Task: estimate the BEEF-vdW on rev-vdW-DF2 geometries result for an ordered monolayer of the thiol C11H25NS (R-SH → RS* + ½ H2, R = 11-aminoundecyl) on unmodified cobalt (0001) (4.76 molecules per nm², 1 per cell) (remark: not checked against measurements; uncertain by about 0.2 μB).
Answer: change in slab spin moment due to the molecular overlayer (ferromagnetic state) -0.5 μB per molecule

Q: What does RPBE on r2SCAN+rVV10 geometries give for (001)-oriented polar orthorhombic Hf0.5Zr0.5O2 (space group Pca2_1) between short-circuited oxygen-terminated IrO2(100) electrodes (8 cation planes thick, ordered alloy, rutile IrO2 strained to fit the film, abrupt single-domain model, polarization counted from cubic fluorite, with 1/2 O removed for each outermost cation at its top interface, at the bottom electrode) (remark: the same calculation in r2SCAN+rVV10 missed its lab check; an electrode reconstructed; includes any change in the interface's bonding)?
A: The switching-induced shift of the electron injection barrier (P away from minus toward the electrode) is 2.04 eV.

Task: estimate the optB86b-vdW on r2SCAN geometries result for tetragonal Al3Nb (No. 139).
Answer: E_form -0.42 eV/atom

Q: What does DD-r2SCAN give for Mg replacing Sn in tetragonal rutile O2Sn (net spin 3 μB at charge +1 and 2 μB at charge 0) (remark: the same atoms are lower as another defect; the spin is unsure)?
A: The mass-weighted atomic displacement between the relaxed +1 and 0 charge states is 2.73 amu^½ Å and the largest shift in atomic position between the relaxed +1 and 0 charge states is 0.19 angstrom.

Task: estimate the r2SCAN meta-GGA result for (111) cleavage with Ti replacing Co atoms at the fracture plane in cubic CoSi2 (No. 225) (fluorite-type structure, 2.05 Ti per nm² or 1 per 4 primitive cells of the plane, neutral cell, cut between atomic planes 1.53 Å apart, with Si outermost on both sides).
Answer: unrelaxed W_sep at large separation 3.259 J/m²

Q: What does PBEsol on HSE06 geometries give for Rh at an interstitial site in 4H-CSi (4H polytype, charge +2, spin 1/2, about Cs symmetry, nucleus: Si with 4 C at 1.85 to 1.94 Å, 2.65 Å from the atom with the most spin) (remark: the isotropic part lacks core polarization)?
A: The isotropic part of the ²⁹Si hyperfine tensor is -21.6 MHz and the b(²⁹Si) (A∥ = a + 2b) is -1.60 MHz.

Q: What does HSE06 hybrid DFT give for a regular As-As bond with added NH near the interface of Al2O3 on As-terminated In0.5Ga0.5As(001) (1.2 Å into the In0.5Ga0.5As from interface 1, the upper As-terminated (001) face of In0.5Ga0.5As against Al2O3) (remark: one site in one model)?
A: The net magnetic moment (spin only) in charge state +1 is 1 μB and the largest local magnetic moment by Hirshfeld analysis, on As, charge state +1 is 0.50 μB.

Q: What does LAK on r2SCAN geometries give for 4H-SiC (P63mc) with V on 2.78% of the Si sites (1.3×10²¹ cm⁻³) (periodic array of neutral dopants, site beside 4 C (quasi-cubic), at the undoped r2SCAN lattice, site symmetry m, no spin-orbit coupling) (remark: not checked against measurements)?
A: The theoretical band gap Eg of the undoped host is 3.008 eV.

Task: estimate the r2SCAN with half a core hole result for an O atom (neighbours Ga at 1.93 Å (which has 4 O), Zn at 1.97 Å (4 O), In at 2.24 Å (5 O), In at 2.25 Å (4 O); 2.79 Å from the defect) at an O vacancy (charge 0; the missing O was bonded to 1 In and 2 Ga; nearest metals In at 1.1 Å, Ga at 1.5 Å, Ga at 3.2 Å, Ga at 3.3 Å and Ga at 3.4 Å) in amorphous In-Ga-Zn oxide (In:Ga:Zn = 1:4:1) (remark: such values missed their lab check; a learned potential made the glass; includes a lasting rearrangement of the glass).
Answer: O K-edge XAS onset shift vs. the same atom in the defect-free structure -0.29 eV and ΔE_centroid (O K-edge XAS, relative to the same atom without the defect) -0.28 eV

Q: What does transition-state theory on rev-vdW-DF2//r2SCAN+rVV10 give for the reaction O-SiH2(NEt2)* + H2O2 → O-SiH2(OOH)* + HNEt2 (co-reactant's ligand exchange; following O-H* + SiH2(NEt2)2 → O-SiH2(NEt2)* + HNEt2; the grafted Si is bonded to one O of the surface) on α-cristobalite SiO2(101) at a hydroxyl coverage of 4.9 nm⁻² (one OH per silanol Si) (1.63 nm² cell) (remark: r2SCAN+rVV10 missed its lab check on barriers; other bonds change too)?
A: The base-10 logarithm of the forward reaction rate constant (s⁻¹) from the adsorbed complex at 300 °C is 10.1 and the base-10 logarithm of the forward reaction rate constant (s⁻¹) from the adsorbed complex at 400 °C is 10.5.

Task: estimate the PBEsol on HSE06 geometries result for S replacing O neighboring Cu at an interstitial site in m-HfO2 (charge +2, spin 1/2, on the O site with 3 Hf at a mean 2.08 Å, about C1 symmetry, nucleus: S with 1 Cu at 2.25 Å and 3 Hf at 2.40 to 2.49 Å, part of the defect, 2.25 Å from the atom with the most spin).
Answer: ³³S nuclear quadrupole coupling constant -19.5 MHz and net unpaired spin inside the atomic Voronoi polyhedron 0.166 electrons

Q: What does HSE06 hybrid DFT give for a freestanding 2H-phase MoS2 monolayer with one S atom replaced by P under 2% in-plane biaxial compression (remark: such sites, shapes and spins missed their lab check)?
A: The shortest P–Mo interatomic distance at charge -1 is 2.42 angstrom and the Bader partial charge on the P atom, cell charge -1 is -0.42 e.

Q: What does r2SCAN meta-GGA give for the P_Al substitutional defect at the RuAl(110)/Ti(0001) coincidence-lattice interface (one solute atom per 1.26 nm², matched at 10:18 surface cells, rotated by 5.3°, Ti strained by -2.2% and -4.2%) (remark: not checked against measurements; an idealized interface, with no sites tried inside the Ti; the conductor would break within itself first)?
A: The free surface segregation energy, substitutional bulk RuAl reference, solute at the Ti fracture surface, negative for binding is 1.10 eV.

Task: estimate the RPBE on r2SCAN geometries result for dissolved Pt in Hf (P63/mmc) (remark: the same calculation in r2SCAN missed its lab check on differences between solutes).
Answer: equilibrium activation enthalpy of vacancy-assisted diffusion, with its most stable site as the zero of energy 2.84 eV

Task: estimate the rev-vdW-DF2 result for the reaction Ti(CH3)2Cp2(g) + 2 SiHCl3(g) + 18 H2(g) → TiSi2(s) + 12 CH4(g) + 6 HCl(g) (remark: this method missed its lab check, putting depositions too far uphill).
Answer: electronic energy change of the reaction, ΔE -8.70 eV, reaction Gibbs energy at 200 °C with all gaseous species at partial pressures of 1 bar -5.39 eV, reaction Gibbs energy at 300 °C with all gaseous species at partial pressures of 1 bar -5.20 eV and reaction Gibbs energy at 400 °C with all gaseous species at partial pressures of 1 bar -4.94 eV

Task: estimate the PBE0-D3(BJ)//ωB97X-D3(BJ) result for the gas-phase oxygen atom transfer reaction RhH(CO)3 + N2O → RhH(O)(CO)3 + N2 (remark: the same calculation in ωB97M-V missed its lab check on transition metals' reaction enthalpies; a species has a lower, rearranged form).
Answer: ΔH of reaction at 298 K 38.8 kJ mol⁻¹

Q: What does ωB97M-V/SMD//B3LYP-D4 give for the reaction of S(O)2(OH)(OOH) with SiH(SiH3)2(OSiH3) in water to give H2SO4 and SiH(SiH3)(OSiH3)2 (undissociated molecules at 1 mol/L in pure water, no explicit solvent) (remark: checked against only a few measurements)?
A: The reaction Gibbs energy ΔrG at 25 °C is -550.3 kJ mol⁻¹ and the electronic energy difference ΔEel (products minus reactants) is -555.3 kJ mol⁻¹.

Task: estimate the r2SCAN+rVV10 result for In2S2Se quintuple layer of α-In2Se3 type (Se-In-S-In-S from the top) (the polar form is the one with its fourfold metal below, uniform polarization reversal at fixed lattice, starting with the fourfold metal below and sixfold above, s is the path length over all atoms) (remark: not checked against measurements).
Answer: zX,mid − (zM1 + zM2)/2 at s = 2.72 Å -0.06 angstrom, zX,mid − (zM1 + zM2)/2 at s = 3.11 Å -0.15 angstrom, zX,mid − (zM1 + zM2)/2 at s = 3.5 Å -0.24 angstrom, zX,mid − (zM1 + zM2)/2 at s = 3.76 Å -0.28 angstrom, zX,mid − (zM1 + zM2)/2 at s = 4.14 Å -0.34 angstrom and zX,mid − (zM1 + zM2)/2 at s = 4.51 Å -0.37 angstrom

Task: estimate the r2SCAN + T-matrix and Boltzmann transport result for Se replacing O in bixbyite In2O3 (charge +4, Se relaxed off the site, like an interstitial beside a vacancy, no free-carrier scattering, 1e20 defects/cm³) (remark: this method missed its lab check on dopants that give free carriers; the defect's scattering is probably a little low).
Answer: loss of lattice thermal conductivity (LTC) at room temperature 44 % and extra thermal resistivity at room temperature 59 m K/kW

Q: What does r2SCAN+rVV10 give for (001)-oriented polar orthorhombic Hf0.5Zr0.5O2 (space group Pca2_1) between short-circuited titanium-terminated TiN(111) electrodes (8 cation planes thick, ordered alloy, rock-salt TiN strained to fit the film, abrupt single-domain model, polarization counted from cubic fluorite, with Pt in place of the metal of the electrode's first plane at its top interface, polarized toward the top interface, planes counted from the interface that the polarization points away from) (remark: not checked against measurements; an electrode reconstructed)?
A: The layer-averaged cation Bader charge (cation layer 1) is 2.26 e, the layer-averaged cation Bader charge (cation layer 2) is 2.66 e, the layer-averaged cation Bader charge (cation layer 3) is 2.66 e, the layer-averaged cation Bader charge (cation layer 4) is 2.67 e, the layer-averaged cation Bader charge (cation layer 5) is 2.67 e and the layer-averaged cation Bader charge (cation layer 6) is 2.67 e.

Q: What does rev-vdW-DF2 give for an adlayer of C2H5 on Al-terminated Ni2Al3(10-11) (1.21 nm² cell) (remark: not checked against measurements; a forced packing, past saturation)?
A: The average formation energy per adsorbate with respect to CH4 and H2 gases, 9.1 adsorbates/nm² is 1.42 eV and the average formation energy per adsorbate with respect to CH4 and H2 gases, 9.9 adsorbates/nm² is 1.66 eV.

Task: estimate the HSE06 on r2SCAN+rVV10 geometries result for a freestanding (010)-oriented Hf0.5Zr0.5O2 thin film 6 cation layers thick, cut from the ferroelectric orthorhombic Pca2_1 phase (polar axis c, Hf and Zr in alternate planes, with 3 H2O taken up on each face per 27 Å² cell) (remark: not checked against measurements; some molecules are loosely bound and turn easily; sensitive to the arrangement of H).
Answer: unsigned vacuum potential jump ΔV_vac between opposite faces 0.06 eV

Q: What does PBE0-D3(BJ) on r2SCAN+rVV10 geometries give for the reaction Hf-O + NH3 → Hf-NH2 + H-O of one molecule with one Hf-O bond in non-crystalline Hf2Si2O5N2 (at one 2.02 Å bond picked for a low transition state, with the attacked Hf bonded to 6 O, and the leaving O to 2 Hf at an angle of 104° to the bond) (remark: barely checked against measurements; a learned potential made the glass; other bonds change too; probably about 0.2 eV too low, to judge by coupled cluster on molecules; the search is unsure in glasses with a metal; includes a lasting rearrangement of the glass)?
A: The ETS (vs. free gas + empty glass) is -0.29 eV.

Task: estimate the r2SCAN meta-GGA result for a Zn atom (bonded to 4 O at 1.92 to 1.98 Å) in amorphous GaZnO_x (Ga/Zn = 1/1) (defect-free, quenched sample 8) (remark: such values missed their lab check; a learned potential made the glass).
Answer: zinc-67 quadrupolar coupling C_Q 13.9 MHz and EFG asymmetry parameter η 0.52

Task: estimate the r2SCAN meta-GGA result for cubic CV (No. 225) (in tension along [111], other stresses relaxed) (remark: not checked against measurements; run without spin, though a magnetic state lies lower at the highest stress; in r2SCAN an instability sets in before the peak).
Answer: ε_eng at peak tensile stress 35 %

Q: What does HSE06-D3(BJ)//r2SCAN+rVV10 give for the reaction B(C2H5)3(g) → B(C2H5)2* + C2H5* (dissociative adsorption; B(C2H5)2 goes to the Ga adatom and C2H5 to the Ga rest atom) at an adatom and the nearest rest atom (bare Ga and bare Ga) on clean GaN(0001)-2×2 with Ga adatoms (1.05 nm² cell) (remark: r2SCAN+rVV10 missed its lab check on barriers)?
A: The activation barrier relative to the adsorbed state is 0.73 eV, the apparent barrier referenced to separated reactants is -0.41 eV, the backward reaction barrier is 0.42 eV and the effective energy barrier (largest climb from any state to any later state on the path) is 0.73 eV.

Task: estimate the harmonic transition-state theory on RPBE//rev-vdW-DF2 result for the reaction CH3CH2I* → C2H5* + I* on Rh(111) precovered with 3.0 PF3 per nm² (1.01 nm² cell).
Answer: log10(k1/s⁻¹), forward step, T = 200 °C 3.8, log10(k1/s⁻¹), forward step, T = 300 °C 5.4, log10(k1/s⁻¹), forward step, T = 400 °C 6.4 and log₁₀(k_−1/s⁻¹), reverse step, per site with θ = 1 for each reacting adsorbate, T = 300 °C -3.9

Q: What does PBEsol on r2SCAN geometries give for vacancy-mediated Y diffusion in hexagonal B2Hf (No. 191) (on Hf's site, paired with a vacancy of Hf) (remark: the same calculation in r2SCAN missed its lab check; may not be converged with the cell's size)?
A: The Q at fixed vacancy concentration is 6.80 eV.

Q: What does HSE06-D3(BJ)//r2SCAN+rVV10 give for the ligand transfer F* + SnCl4 → Cl* + SnFCl3, which hands Cl to a top La atom (originally bonded to 9 F) on LaF3(0001) (1.33 nm² cell) (remark: not checked against measurements)?
A: The binding energy of the reactant on the surface before reaction (negative if bound) is -1.32 eV, the reaction energy at infinite separation of both reactants and products is 0.13 eV, the ΔE from separated reactants to adsorbed products, prior to desorption is -1.18 eV and the ΔE_des of the gaseous product is 1.31 eV.

Task: estimate the r2SCAN meta-GGA result for a Ga atom (with a share of the trapped electrons; neighbours O at 1.90, 1.97, 1.97 and 2.00 Å; nearest metal Ga at 2.91 Å; 1.83 Å from the defect) at an O vacancy (charge 0; the missing O was bonded to 1 In and 2 Ga; nearest metals In at 1.6 Å, Ga at 1.8 Å, Ga at 2.1 Å, In at 2.9 Å and In at 3.6 Å) in amorphous In-Ga-Zn oxide (In:Ga:Zn = 2:3:1) (remark: a learned potential made the glass).
Answer: increase in s-electron count within the atomic sphere relative to the same atom without the defect 0.05

Q: What does RPBE//r2SCAN+rVV10 give for the etch step (*N)2(*NH)SiF + HF(g) → (*N)2SiF2···*NH2 (HF adding across the Si-N back bond (to *NH), with a neighbouring group of the surface as the proton's relay) on β-Si3N4(0001) with 6.0 NH2 and 6.0 NH per nm² (1.50 nm² cell) (remark: not checked against measurements)?
A: The binding energy of the reactant on the surface before reaction (negative if bound) is -0.40 eV.

Q: What does r2SCAN ΔSCF on r2SCAN+rVV10 geometries give for a C atom (in C5H7O2; bonded to O and 2 C; one of 2 alike) of reacted acetylacetone (enol) (split into C5H7O2 (on Zr) and H (on O)) on hydroxylated monoclinic ZrO2 (001) facet with 7.5 μ-OH groups per nm² (coverage 0.93 per nm²) (remark: its lab check passed, but had no case like this; other products may be lower)?
A: The C 1s binding energy (referenced to the vacuum level of the adsorbate-free surface, calibrated to one measured line) is 291.75 eV.